Relaxed structures from a DFT study of these cases:
- cleavage on the (111) plane of PbSe (Fm-3m)
- the (111) surface of PbSe (Fm-3m)

They can include metastable forms, forms that only their symmetry keeps from distorting, and reference structures, such as a clean host or a free molecule. Many lattices were held, and may come from another functional. Learned potentials proposed many of the starting structures, and made any amorphous part.

A slab (5 Pb and 5 Se atoms), relaxed in r2SCAN with the first 2 atoms held:
10
Lattice="4.3693 0 0 2.1846 3.7839 0 0 0 28.6" pbc="T T F"
Pb 0 0 13.385
Se 4.369 2.523 15.169
Pb 2.198 1.288 5.885
Se 0.021 0.024 7.305
Pb 4.375 2.543 9.648
Se 2.191 1.278 11.116
Pb 2.17 1.244 17.345
Se 6.539 3.766 18.814
Pb 4.342 2.486 21.16
Se 2.159 1.227 22.535

A slab (20 Pb and 20 Se atoms), relaxed in r2SCAN with the first 8 atoms held:
40
Lattice="8.7385 0 0 4.3693 7.5678 0 0 0 28.6" pbc="T T F"
Pb 0 0 13.385
Pb 4.369 0 13.385
Pb 2.185 3.784 13.385
Pb 6.554 3.784 13.385
Se 4.369 2.523 15.169
Se 8.739 2.523 15.169
Se 6.554 6.306 15.169
Se 10.923 6.306 15.169
Pb 2.185 1.261 5.945
Pb 6.554 1.261 5.945
Pb 4.369 5.045 5.945
Pb 8.739 5.045 5.945
Se 0 0 7.361
Se 4.369 0 7.361
Se 2.185 3.784 7.361
Se 6.554 3.784 7.361
Pb 4.369 2.523 9.666
Pb 8.739 2.523 9.666
Pb 6.554 6.306 9.666
Pb 10.923 6.306 9.666
Se 2.185 1.261 11.137
Se 6.554 1.261 11.137
Se 4.369 5.045 11.137
Se 8.739 5.045 11.137
Pb 2.185 1.261 17.336
Pb 6.554 1.261 17.336
Pb 4.369 5.045 17.336
Pb 8.739 5.045 17.336
Se 0 0 18.809
Se 4.369 0 18.809
Se 2.185 3.784 18.809
Se 6.554 3.784 18.809
Pb 4.369 2.523 21.133
Pb 8.739 2.523 21.133
Pb 6.554 6.306 21.133
Pb 10.923 6.306 21.133
Se 2.185 1.261 22.513
Se 6.554 1.261 22.513
Se 4.369 5.045 22.513
Se 8.739 5.045 22.513

A slab (20 Pb and 20 Se atoms), relaxed in r2SCAN with the first 8 atoms held:
40
Lattice="8.7385 0 0 4.3693 7.5678 0 0 0 32.1" pbc="T T F"
Se 4.369 2.524 15.169
Se 8.738 2.524 15.169
Se 6.553 6.307 15.169
Se 10.923 6.307 15.169
Pb 2.184 1.262 16.952
Pb 6.553 1.262 16.952
Pb 4.369 5.046 16.952
Pb 8.738 5.046 16.952
Pb 2.178 1.259 6.63
Se 0.092 0.054 8.088
Se 4.27 0.054 8.085
Se 2.18 3.673 8.085
Pb 4.258 2.459 9.745
Pb 8.841 2.459 9.746
Pb 6.549 6.429 9.746
Pb 10.91 6.3 9.837
Se 2.181 1.261 11.452
Se 6.551 1.193 11.637
Se 4.308 5.079 11.637
Se 8.794 5.079 11.642
Pb 6.543 3.779 13.359
Pb 10.922 3.845 13.385
Pb 8.79 7.539 13.385
Pb 13.049 7.535 13.384
Se 6.577 3.798 18.749
Se 13.104 7.567 18.682
Se 10.902 3.803 18.757
Se 8.743 7.542 18.757
Pb 8.742 2.586 20.514
Pb 6.609 6.28 20.514
Pb 10.876 6.281 20.514
Pb 4.371 2.525 20.559
Se 8.739 5.047 22.142
Se 2.251 1.301 22.388
Se 6.493 1.303 22.388
Se 4.374 4.973 22.388
Pb 4.374 0.25 24.008
Pb 2.402 3.665 24.008
Pb 6.344 3.664 24.01
Se 4.371 2.525 25.7

A slab (10 Pb and 10 Se atoms), relaxed in r2SCAN with the first 4 atoms held:
20
Lattice="4.3693 0 0 0 7.5678 0 0 0 28.6" pbc="T T F"
Pb 0 0 13.385
Pb 2.185 3.784 13.385
Se 0 2.523 15.169
Se 2.185 6.306 15.169
Pb 2.185 1.269 5.904
Pb 0 5.052 5.904
Se 0 0.002 7.318
Se 2.185 3.786 7.318
Pb 0 2.523 9.647
Pb 2.185 6.307 9.647
Se 2.185 1.261 11.115
Se 0 5.045 11.115
Pb 2.185 1.263 17.353
Pb 0 5.047 17.353
Se 0 0 18.823
Se 2.185 3.784 18.823
Pb 0 2.524 21.17
Pb 2.185 6.308 21.17
Se 2.185 1.264 22.548
Se 0 5.048 22.548

A slab (20 Pb and 20 Se atoms), relaxed in r2SCAN with the first 8 atoms held:
40
Lattice="8.7385 0 0 4.3693 7.5678 0 0 0 28.6" pbc="T T F"
Pb 0 0 13.385
Pb 4.369 0 13.385
Pb 2.185 3.784 13.385
Pb 6.554 3.784 13.385
Se 4.369 2.523 15.169
Se 8.739 2.523 15.169
Se 6.554 6.306 15.169
Se 10.923 6.306 15.169
Pb 6.561 0.556 5.721
Pb 9.344 5.373 5.727
Pb 2.144 1.28 6.094
Pb 4.54 4.944 6.21
Se 4.298 0.031 7.45
Se 2.225 3.783 7.494
Se 4.381 7.529 7.489
Se 6.478 3.837 7.866
Pb 4.464 2.558 9.679
Pb 6.566 6.198 9.672
Pb 8.778 2.506 9.772
Pb 10.922 6.309 9.772
Se 6.561 1.247 11.249
Se 8.749 5.048 11.25
Se 4.332 5.061 11.252
Se 2.12 1.314 11.387
Pb 6.658 1.171 17.182
Pb 4.401 5.02 17.247
Pb 8.872 4.972 17.217
Pb 2.218 1.243 17.258
Se 8.726 0.005 18.701
Se 2.246 3.745 18.763
Se 6.634 3.828 18.825
Se 8.732 7.474 18.834
Pb 6.832 6.127 20.616
Pb 4.777 2.288 21.041
Pb 8.947 2.521 21.131
Pb 11.024 6.127 21.132
Se 8.665 5.083 22.342
Se 6.849 1.089 22.524
Se 2.554 2.214 22.956
Se 3.735 4.259 22.952

A slab (10 Pb and 10 Se atoms), relaxed in r2SCAN with the first 6 atoms held:
20
Lattice="4.3693 0 0 0 7.5678 0 0 0 30.3" pbc="T T F"
Pb 0 0.001 13.386
Pb 2.185 3.785 13.386
Se 0 2.523 15.17
Se 2.185 6.307 15.17
Pb 2.185 1.262 16.953
Pb 0 5.046 16.953
Pb 2.179 1.413 6.62
Se 4.363 0.09 7.941
Se 2.181 3.74 8.069
Pb 4.368 2.612 9.733
Pb 2.182 6.357 9.902
Se 2.181 1.212 11.632
Se 0 5.097 11.568
Se 2.187 3.835 18.711
Se 0.002 7.519 18.764
Pb 2.188 6.261 20.425
Pb 0.002 2.433 20.614
Se 2.188 1.303 22.277
Se 0.004 4.958 22.39
Pb 2.185 3.637 23.714
